| compound | space group | system | theory | result |
|---|---|---|---|---|
| CaZrWO6 | P312 | - | r2SCAN | C44 45.55 GPa; Poisson's ratio (Voigt–Reuss–Hill average) 0.292; longitudinal sound velocity vl (polycrystalline) 5.683 km/s; vt (polycrystal) 3.080 km/s; ΘD (elastic) 429.2 K |
| PtCo2Ge2 | P4/mbm | - | MACE-MPA-0 (machine-learned potential) | C44 35.09 GPa; Poisson's ratio (Voigt–Reuss–Hill average) 0.426 |
| Ba2SrInO | P4/mmm | - | MACE-MPA-0 (machine-learned potential) | C44 29.79 GPa; Poisson's ratio (Voigt–Reuss–Hill average) 0.243; longitudinal sound velocity vl (polycrystalline) 3.507 km/s; vt (polycrystal) 2.043 km/s; ΘD (elastic) 211.9 K |
| Hf2Ti2BiSb | I4mm | - | SevenNet-0 (machine-learned potential) | C44 26.32 GPa; Poisson's ratio (Voigt–Reuss–Hill average) 0.420 |
| ordered In0.75Ga0.25P | I-42m | in the unit cell of In3GaAs4 | PET-OMat-S+D3(BJ) (machine-learned potential) | C44 40.47 GPa; Poisson's ratio (Voigt–Reuss–Hill average) 0.155; longitudinal sound velocity vl (polycrystalline) 4.371 km/s; vt (polycrystal) 2.792 km/s; ΘD (elastic) 304.2 K |
| Sc6Sn2As | P-62m | - | PET-MAD-S 1.6 (machine-learned potential) | C44 53.31 GPa; Poisson's ratio (Voigt–Reuss–Hill average) 0.265; longitudinal sound velocity vl (polycrystalline) 5.096 km/s; vt (polycrystal) 2.883 km/s; ΘD (elastic) 339.2 K |
| NiCo2 | Fd-3m | - | PBEsol | C44 93.03 GPa; largest single-site spin moment (m_max) 1.713 Bohr magnetons; Poisson's ratio (Voigt–Reuss–Hill average) 0.329; longitudinal sound velocity vl (polycrystalline) 5.936 km/s; vt (polycrystal) 2.996 km/s; ΘD (elastic) 449.7 K |
| ZrCu6Al | P4/mmm | in the unit cell of ZrPt6Al | MACE-MPA-0 (machine-learned potential) | C44 26.41 GPa; Poisson's ratio (Voigt–Reuss–Hill average) 0.347 |